Calculated properties

DFT-LDA gives ordered Hg0.25Mg0.75Te0.75Se0.25 (R3m) a me* of 0.12 m₀.

PBEsol on HSE06 bands + SOC predicts that CaAl2C2 (P-3m1) (-2.4% biaxial strain in the (0001) plane) has an electron mobility averaged over all directions at 300 K of 181.5 cm²/(V s), an electron mobility (strain-plane average, 300 K) of 242.0 cm²/(V s), a 300 K electron mobility, perpendicular to the plane of strain of 60.36 cm²/(V s), a μh (300 K, directional average) of 80.98 cm²/(V s), a mean μp within the strained plane at T = 300 K of 96.94 cm²/(V s) and a μh (300 K, perpendicular to the strained plane) of 49.06 cm²/(V s).